Calculated properties

Task: estimate the PBEsol ΔSCF on HSE06 geometries result for a Zn atom (bonded to 4 O at 1.92 to 2.02 Å; 4.3 Å from the defect's centre; 5.1 Å into the amorphous InGaZn4O7 from the interface) at N on O's site with added H (charge +3; spin moment 1 μB; 5.8 Å into the amorphous InGaZn4O7 from the interface) in a stack of amorphous Al2O3 on an amorphous InGaZn4O7 substrate (remark: atoms' shifts narrowly missed their lab check; one small model of the interface; includes a wider rearrangement of the stack; atoms move off their sites).
Answer: initial-state part of the Zn 2p shift (relative to the mean line inside the amorphous InGaZn4O7 without the defect) 0.74 eV and final-state (screening) part of the Zn 2p shift (relative to the mean line inside the amorphous InGaZn4O7 without the defect) -0.09 eV